DFT results

1. reduced-density amorphous InGaZnO4 (ρ = 5.53 g cm⁻³), O atom (neighbours In at 2.06 Å (which has 6 O), In at 2.12 Å (5 O), In at 2.13 Å (6 O); 3.21 Å from the defect) at an O vacancy (charge +1; the missing O was bonded to 3 In and 1 Ga; nearest metals In at 1.7 Å, Ga at 2.0 Å, In at 2.5 Å, In at 2.5 Å and Zn at 3.3 Å): HSE06 on r²SCAN geometries (remark: a learned potential made the glass; this form is never the stable one in HSE06) net s spin on the atom (in its PAW sphere) 0.005 electrons, net p spin on the atom (in its PAW sphere) 0.049 electrons